First-principles data

formula; symmetry; theory; calculated minimum direct band gap with spin-orbit coupling [eV]
tetragonal CuInI4; I-4; r²SCAN+rVV10; 1.42
tetragonal RbLuTe4; P4/nbm; r²SCAN+rVV10; 1.12
monoclinic AuIrS4; P2/m; r2SCAN; 0.98
SrCu2Te2; P-3m1; r²SCAN+rVV10; 1.04
Na6SnI8; Fm-3m; r²SCAN+rVV10; 3.04
monoclinic K2Sc2SnO6; C2/m; r2SCAN; 4.49
monoclinic Na2BaThF8; C2; r2SCAN; 7.54
cubic Ra2YBiO6; Fm-3m; r2SCAN; 2.62
monoclinic SnGe2Se6; C2/c; r²SCAN+rVV10; 1.43
monoclinic Sr2PbTiO6; P21/c; r2SCAN; 2.45
orthorhombic GaTaO4 (gallium tantalate); Pbcn; r2SCAN; 3.61
tetragonal Ti3Pt4Bi2Sb2; I-42m; r2SCAN; 1.04
CsRb3In2I6; C2/m; r²SCAN+rVV10; 3.04
Ra3Hf2Se7; I4/mmm; r²SCAN+rVV10; 0.81
orthorhombic In2SnMoO8; Cmmm; r2SCAN; 1.63
CuAuSe3S; P21/m; r2SCAN; 0.72